Computed values

| Formula | System | Method | Remark | Energy of the +1/0 transition level relative to the valence-band edge of Si₀.₇₅Ge₀.₂₅ [eV] |
|---|---|---|---|---|
| N on Si's site near the interface of SiO2 on Si0.75Ge0.25(001) strained to Si | at a depth of 8.1 Å in the Si₀.₇₅Ge₀.₂₅ from interface 1 | r2SCAN meta-GGA | one site in one model; one charge is only metastable; the same calculation in HSE06 missed its lab check | -0.14 |